Tb4ZrAl15 (R-3m) | r2SCAN meta-GGA | plasma frequency 3.81 eV | rms Fermi velocity 6.47 ×10⁵ m/s | resistivity times mean free path 23.6 ×10⁻¹⁶ Ω m² | lowest plasma frequency 3.49 eV | highest plasma frequency 3.96 eV | resistivity times mean free path along best axis 21.5 ×10⁻¹⁶ Ω m²
NbMn2Se6 (C2/m, no. 12) | r2SCAN+rVV10 | electrons per atom (filled shells, Mn 3d) 5.3 | band centre from the Fermi level (filled shells, Mn 3d) -3.75 eV | electrons per atom (filled shells, Nb 4d) 3.9 | electrons per atom (filled shells, Se 4p) 4.5 | band centre from the Fermi level (filled shells, Se 4p) -3.33 eV
C34H30N4S2 (P-1, no. 2) | r2SCAN+SOC | r2SCAN gap with the coupling 0.31 eV
InNi4La2Ge3 (P-4m2, no. 115) | r2SCAN meta-GGA | volume 17.8 Å³ per atom
Ce4CIBr4 (C2/m) | r2SCAN+U | nearest neighbours (Ce–C) 2.54 Å | nearest neighbours (Ce–Br) 3.01 Å | nearest neighbours (Ce–I) 3.35 Å
Pt2Y5O12 (C2/m, no. 12) | r2SCAN meta-GGA | states at the Fermi level 0.29 per eV per atom
Ga16Ir7Sc6 (Fm-3m, no. 225) | r2SCAN meta-GGA | interband ε2 (0.5 eV) 82 | interband ε2 (0.75 eV) 44 | interband ε2 (1 eV) 49 | interband ε2 (1.25 eV) 32 | interband ε2 (1.5 eV) 22 | interband ε2 (2 eV) 18
Ga3AuNi4 (P4/mmm, no. 123) | r2SCAN meta-GGA | colour CIELAB (L*) 76 | colour CIELAB (a*) -1 | colour CIELAB (b*) 6 | colour CIELAB (C*) 6